## cleavage of fluorine from surface-bound SiFN(CH3)2, with SiN(CH3)2 and F both staying adsorbed, on Mo5Si3(110) terminated by silicon
rev-vdW-DF2 results
breaking Si-F bond distance at the TS: 2.05 Å
rigid-slab imaginary frequency at the first-order saddle point, given as a positive number: 86 cm-1
q_Bader(ads) at the TS: -0.53 e
zero-point energy contribution to the forward activation barrier: -0.03 eV